{"formula": "Al substituting for Mo at the (114)[1-10] symmetric tilt grain boundary in C11b MoSi2", "case": "one solute atom per 0.81 nm²", "xc": "r2SCAN", "remark": "not checked against measurements; the host has moments that may be an artifact; the fracture surfaces are metastable", "ΔE_seg,surf vs substitutional site in bulk MoSi2, most stable site on either fracture surface, negative if bound [eV]": -3.49}
{"formula": "Cu substituting for Si at the coincidence interface of tetragonal MoSi2(110) with Ti(0001)", "case": "Γ = 1/0.71 atoms/nm², 4:9 interface supercell, twisted by 0.1°, Ti lattice strained 2.8% and 2.5%", "xc": "r2SCAN", "remark": "not checked against measurements; an idealized interface, with no sites tried inside the Ti; a lower structure may exist; a lower, rearranged form isn't counted; the conductor would break within itself first", "free surface segregation energy, substitutional bulk MoSi2 reference, solute at the Ti fracture surface, negative for binding [eV]": 0.25}
{"formula": "Si substituting for Mo at the coincidence interface of tetragonal MoSi2(110) with Ru(0001)", "case": "antisite coverage of one per 1.24 nm², surface unit cells matched 7:19, relative rotation 4.2°, 1.6% and 1.3% strain on Ru", "xc": "r2SCAN", "remark": "not checked against measurements; an idealized interface, with no sites tried inside the Ru; a lower structure may exist; a lower, rearranged form isn't counted; the conductor would break within itself first", "free-surface segregation energy from a substitutional site in bulk MoSi2 (negative if bound) (antisite atom on the Ru fracture surface) [eV]": -5.23}